First-principles data

formula; space group; system; functional; calculated band gap Eg [eV]
CuAgAl2S3Te; P1; -; GGA-PBEsol; 1.3
Hf3TiS8; R-3m; sheet, 2 layers; HSEsol+SOC; 1.3
Zr3Au2Zn4; C2/m; (001) slab, 14.0 Å film; HISS; 0.0
BaNiO2; -; (100)-oriented film, about 14 Å thick; GGA-PBEsol; 0.0
Li5CaZn5Sn; Cm; -; r²SCAN; 0.0
SnPb5S3Te3; Cm; -; GGA-PBEsol; 0.3
Ga3BN3P; P3m1; (11-20) slab, 7.9 Å film; HSE; 1.9
CuCd2InS4; I-42m; -; HSE; 1.5
antifluorite dimagnesium carbide; -; (111) slab, 12.5 Å film; HSE; 1.4
SrSnF6; Immm; -; HSE; 8.0
FeW3; Fm-3m; (110) surface, 6.5 Å film; rVV10; 0.0
In3GaSe4Te4; P1; -; HSE; 1.4